At the DFT (r2SCAN) level, Pd diffusion by exchange with a vacancy in cubic NbC (niobium carbide) in Fm-3m (on C's site, paired with a vacancy of C) shows a net Bader charge of the Pd atom in the transition state of -0.84 e, a magnetic moment of Pd at the transition state of 0 μB, a relaxation volume at the saddle point of 17.3 Å3, a shortest Pd-C interatomic distance at the saddle point of 2.10 Å and a shortest Pd-Nb interatomic distance at the saddle point of 2.46 Å. At the DFT (r2SCAN) level, Pd migration by the vacancy mechanism in ZrN in Fm-3m (on N's site, paired with a vacancy of N) shows a net Bader charge of the Pd atom in the transition state of -1.36 e, a magnetic moment of Pd at the transition state of 0 μB, a relaxation volume at the saddle point of 22.2 Å3, a shortest Pd-N interatomic distance at the saddle point of 2.15 Å and a shortest Pd-Zr interatomic distance at the saddle point of 2.48 Å.